Simulation summary

niobium vanadium silicide Nb2VSi2 (space group P4/mbm), (100) surface plane, 13.0 Å film by rev-vdW-DF2 -> work function φ 4.47 eV
Ti-Au compound TiAu, (100) slab, about 14 Å thick, with Pt for the outermost Au by HSE06 (remark: doubtful) -> work function φ 4.18 eV
TiPt2Al (space group P4/mmm), (110) surface, 8.0 Å film by r2SCAN+SOC -> work function φ 4.59 eV
Ca-Zn-Al compound CaZnAl, (100) slab, about 9 Å thick (on the ordered crystal's own axes) by r2SCAN -> work function φ 3.70 eV
Sc-Co compound Sc5Co2 (space group C2/c), (001) surface plane, 6.3 Å film by r2SCAN+rVV10 -> work function φ 3.37 eV
Pt5Sn (space group Cmmm), (010) surface, 11.9 Å film by r2SCAN+SOC -> work function φ 5.44 eV
VNbO4 (space group Cmm2), (100) surface, 9.9 Å film by r2SCAN (remark: doubtful: the cell isn't fully relaxed) -> work function φ 4.57 eV
TaPtS2Se2 (space group Cm), 2D sheet, 3 layers by rVV10 (remark: doubtful) -> work function φ 4.94 eV
Ba2P (space group Fd-3m), (001) surface, 16.4 Å film by GAM -> work function φ 2.46 eV
niobium palladium silicide NbPdSi (space group Pnma), (110) surface plane, 9.7 Å film by HISS -> work function φ 4.18 eV
zirconium rhodium arsenide ZrRhAs (space group F-43m), (110) surface plane, 6.4 Å film by PBEsol -> work function φ 3.95 eV
Mg-Sc-Cu compound Mg3Sc4Cu (space group P4/mmm), (110) surface plane, 11.5 Å film by PBEsol -> work function φ 3.55 eV
barium iridium rhodium boride BaIrRhB2 (space group I-4m2), (100) surface plane, 7.8 Å film by HSE12s -> work function φ 3.67 eV
Sr2Ni3 (space group P-3m1), (10-10) surface, 7.0 Å film by WC -> work function φ 1.96 eV
Pd-Au-Al compound PdAu2Al6 (space group Immm), (100) surface plane, 8.5 Å film by r2SCAN+SOC -> work function φ 4.48 eV
tantalum molybdenum boride TaMoB (space group Cmcm), (001) surface plane, 4.7 Å film by BEEF-vdW -> work function φ 4.28 eV
magnesium iridium oxide MgIr2O6 (space group P42/mnm), (001) surface plane, 13.9 Å film by r2SCAN -> work function φ 5.94 eV
Fe-Pd-Cu compound FePd2Cu, (100) slab, about 8 Å thick ({110} on the underlying tetragonal axes), with Zn for the outermost Cu by HSE06 -> work function φ 4.34 eV
titanium tantalum germanide TiTa2Ge6 (space group C222), (001) surface plane, 20.2 Å film by SOGGA -> work function φ 4.31 eV
Sr-Au-Ga compound Sr4AuGa (space group P4/mmm), (110) surface plane, 5.4 Å film by PBEsol -> work function φ 2.61 eV
UIr2Si2 (space group P4/nmm), (100) surface, 4.1 Å film by HSE06 (remark: not the ground state; doubtful) -> work function φ 3.71 eV
Sc-Zr-Zn compound ScZrZn3 (space group Cmcm), (001) surface plane, 8.5 Å film by r2SCAN+D3(BJ)-ATM -> work function φ 4.08 eV
Cu-Sn compound Cu3Sn (space group Pm-3m), (111) surface plane, 6.6 Å film by PBEsol (remark: doubtful) -> work function φ 4.61 eV
ReSeTe(001) slab (space group F-43m), 15.3 Å film by WC -> work function φ 4.71 eV
Nb-Ni-Sn compound NbNi2Sn, (110) slab, about 11 Å thick by HSE06 -> work function φ 4.68 eV
Pt-In compound Pt5In, (010) slab, about 12 Å thick by HISS -> work function φ 5.62 eV
Ti4IrCu (space group P4/mmm), (110) surface, 8.5 Å film by MGGAC -> work function φ 4.19 eV
HfPd2Au6, (100) film, about 12 Å thick (on the ordered crystal's own axes) by HSEsol -> work function φ 4.67 eV
tantalum molybdenum selenide TaMo2Se6 (space group Cm), 2D sheet, 2 layers by HSE06+D3(BJ) -> work function φ 5.57 eV
Hf3C2N(10-10) slab (space group P-3m1), 11.2 Å film by PBEsol -> work function φ 4.33 eV
Ni-Sn compound Ni3Sn4 (space group R-3m), (0001) surface plane, 8.7 Å film by LDA -> work function φ 4.10 eV
tantalum osmium antimonide TaOsSb, (110) slab, about 13 Å thick (on the ordered crystal's own axes), with Bi for the outermost Sb by PBEsol -> work function φ 4.25 eV